First-principles data

Compound; System; Theory; Remark; Result
methylated amorphous SiO2 (a model of SiOCH), with 2.8 Si-CH3 and 1.4 OH per nm²; "reaction [C4H12NSi]* + Ru(dmbd)(CO)3 → [C4H12NSi]Ru(dmbd)(CO)2* + CO (Ru(dmbd)(CO)3 = tricarbonyl(2,3-dimethylbutadiene)ruthenium) at a full inhibitor layer of bis(dimethylamino)dimethylsilane (bound by SiMe2(NMe2)2 + H* → SiC4H12N* + C2H7N; 0.7 per nm²), 1.45 nm² cell"; rev-vdW-DF2//r²SCAN+rVV10; "not checked against measurements; one patch of a glass that a learned potential made; the slab may have a lower form"; "reaction energy with the products still adsorbed, referenced to the separated reactants 0.72 eV; reaction energy from the separated reactants to the separated products 0.92 eV"
CH3CHC(C)O* dissociation to CH2CHC(C)O* + H* at the (321) surface of molybdenum; -; rev-vdW-DF2; not checked against measurements; reaction energy at infinite separation of the adsorbed species -0.74 eV
the reaction MoOCl4* + Si* → MoOCl3* + SiCl* on Si-terminated hexagonal MoSi2(10-11); -; optB88-vdW//rev-vdW-DF2; this method puts whole depositions too far uphill; reaction energy at infinite separation of the adsorbed species -0.67 eV
CH2C(C)OH* dissociation to CHC(C)OH* + H* at the (211) surface of iridium; -; r²SCAN+rVV10//rev-vdW-DF2; not checked against measurements; reaction energy at infinite separation of the adsorbed species -0.91 eV
clean Ru(0001); "reaction [C2H3O2]* + Ru(C6H6)(chd) → [C2H3O2]Ru(C6H6)* + chd (Ru(C6H6)(chd) = (benzene)(1,3-cyclohexadiene)ruthenium) at a full inhibitor layer of acetic acid (bound by AcOH → C2H3O2* + ½ H2; 7.6 per nm²), less one molecule per cell,, slab cell with a surface area of 1.57 nm²"; r²SCAN+rVV10; not checked against measurements; reaction energy from the separated reactants to the separated products 2.51 eV
the reaction CCN* → C2* + N* on Si-terminated IrSi(011) (axes b < a < c); -; RPBE//rev-vdW-DF2; not checked against measurements; reaction energy at infinite separation of the adsorbed species 1.43 eV
elementary step CHOH* → HCO* + H* over the silicon-terminated (021) facet of C49-phase TiSi2 (axis convention a < c < b); -; r²SCAN+rVV10//rev-vdW-DF2; not checked against measurements; reaction energy at infinite separation of the adsorbed species -0.71 eV
a-InGaZnO4 with 6.9 OH/nm²; "reaction O-H* + O-SiH2(NEt2)* → (O)2SiH2* + HNEt2 (later ligand exchange; following O-H* + SiH2(NEt2)2 → O-SiH2(NEt2)* + HNEt2; the grafted Si is bonded to one O of the surface), lateral cell area of 1.16 nm²"; rev-vdW-DF2//r²SCAN+rVV10; "not checked against measurements; one patch of a glass that a learned potential made"; reaction energy to the separated products at the best site found 0.20 eV
organosilicate glass (SiCOH) with one methyl group to each Si (modelled as Si22C22O33H66); reaction Si-CH3 + NH3 → Si-NH2 + CH4 of one molecule with one Si-CH3 bond, at one 1.84 Å bond picked for a low transition state, with the attacked Si bonded to 3 O and 1 C, and the leaving C to 3 H and 1 Si at angles of 110°, 111° and 113° to the bond; PBE0-D3(BJ) on r²SCAN+rVV10 geometries; "the same calculation in r2SCAN+rVV10 missed its lab check on reaction energies; the glass is a bond-switching model"; reaction energy (relative to the gas-phase molecule and pristine glass, by-product in the gas phase, negative if exothermic) -0.67 eV
otherwise H-saturated Si(110); reaction Ge2H6(g) → GeH3* + GeH3* (dissociative adsorption) at two bonded surface atoms (bare Si and bare Si), lateral cell area of 1.25 nm²; r²SCAN+rVV10; "not checked against measurements; other bonds change too; the product isn't quite the equation's"; E(product) − E(separated reactants) -1.16 eV
clean (100)-oriented TiN surface; "reaction APTES → C9H22NO3Si* + H* (by C-H scission, with the H going to the surface's N; APTES = (3-aminopropyl)triethoxysilane), slab cell with a surface area of 1.16 nm²"; optB88-vdW//r²SCAN+rVV10; not checked against measurements; reaction energy with the products still adsorbed, referenced to the separated reactants -1.76 eV
CHCHCHC(CH)CHC* + O* -> CCHCHC(CH)CHC* + OH* on Rh (111); -; rev-vdW-DF2; not checked against measurements; reaction energy at infinite separation of the adsorbed species 0.15 eV
the reaction Mo((CH3)3CNH)((CH3)3CN)(NH2)* → Mo((CH3)3CNH2)((CH3)3CN)(NH)* on Mo/N-terminated β-Mo2N(001); -; rev-vdW-DF2; "this method puts whole depositions too far uphill; the program warned about an electronic state"; reaction energy at infinite separation of the adsorbed species 0.82 eV
Si0.5Ge0.5(100)-(2×1), with one Cl on each dimer atom; "etch step (*Ge)GeCl3 → *GeCl + GeCl2(g) (GeCl2 leaving; once the site has reacted with 2 Cl2), at a site where one Ge atom starts bonded to Cl at 2.17, Cl at 2.17, Cl at 2.18, Ge at 2.57 Å, 1.22 nm² cell"; RPBE//r²SCAN+rVV10; "not checked against measurements; includes the strain of a crowded layer; one random arrangement of the alloy"; energy change of the surface reaction up to the adsorbed products, without desorption -1.12 eV
the reaction SiFI* → SiF* + I* on Co/Si-terminated CoSi(100); -; rev-vdW-DF2; not checked against measurements; reaction energy at infinite separation of the adsorbed species 0.24 eV
the reaction CH2C* → CH2* + C* on Ni/Si-terminated NiSi(111); -; RPBE//rev-vdW-DF2; "not checked against measurements; the surface itself rearranges"; reaction energy at infinite separation of the adsorbed species 0.40 eV